Calculated properties

ordered SnTe0.75S0.5Se0.75 (Cm) | DFT (LDA) | average volume per atom 26.0 Å³ per atom
D019 WCo3, uniaxial strain ∥ [0001]: -3%, transverse dimensions constant | EAM (force field) | strain-induced change in total energy 13.27 meV atom⁻¹ | stress along the uniaxial loading direction (positive for tension) -12.19 GPa
CoAlSi (P4/nmm) | SevenNet-l3i5 (machine-learned potential) | max. Γ phonon freq. (computed cell) 381.4 cm-1
ZnGa2GeN4 (I-42m) | RPA@r²SCAN | E_form -0.47 eV/atom